TlSbO4(010) surface [Cmmm], 10.8 Å film; AM05 (remark: doubtful: it includes the strain energy of another functional's geometry); E_surf: 0.3 J m-2
Cu2PuSi2(100) surface [I4/mmm], 5.9 Å film; r2SCAN (remark: not the ground state); E_surf: 1.7 J m-2
Al5Co4Nb(110) surface [P4/mmm], 8.0 Å film; MACE-MPA-0 (machine-learned potential); E_surf: 2.0 J m-2
Ga2In3As2Sb3(11-20) surface [R3m], 8.8 Å film; PBEsol; E_surf: 0.5 J m-2
Al2Y6C(111) surface [Fm-3m], 16.6 Å film; PBEsol; E_surf: 1.1 J m-2
GaKH2(001) surface [Cmcm], 18.0 Å film; WC (remark: doubtful: it includes the strain energy of another functional's geometry); E_surf: 0.6 J m-2
CrW4Ta3(110) surface [P4/mmm], 8.9 Å film; HSE06 (remark: doubtful: it includes the strain energy of another functional's geometry); E_surf: 3.2 J m-2
Al2In3As4Sb(010) surface [Imm2], 4.3 Å film; PET-OMAD-S (machine-learned potential); E_surf: 0.5 J m-2
Ga7Al3 [C2/m], (100) surface, 14.8 Å film; HSE06 (remark: doubtful: it includes the strain energy of another functional's geometry); E_surf: 0.7 J m-2
CuRuCaSi2(100) surface [I-4m2], 11.9 Å film; PBEsol; E_surf: 1.6 J m-2
BiInTe(010) surface [Pnma], 6.7 Å film; PBEsol; E_surf: 0.5 J m-2
Mo6W3Nb(010) surface [P2_1/m], 4.4 Å film; r2SCAN; E_surf: 3.0 J m-2
Ca4Sr8Ba(100) surface [I4/m], 22.1 Å film; optB88-vdW (remark: doubtful: it includes the strain energy of another functional's geometry); E_surf: 0.5 J m-2
CoAsTe [P213], (001) surface, 14.8 Å film; r2SCAN; E_surf: 0.9 J m-2
Ba2AuO4 [I4/mmm], (001) surface, 19.3 Å film; HSE12s (remark: doubtful: it includes the strain energy of another functional's geometry); E_surf: 0.5 J m-2
AlLa6Te2(10-10) surface [P-62m], 22.4 Å film; MS-PBEl (remark: doubtful: it includes the strain energy of another functional's geometry); E_surf: 0.6 J m-2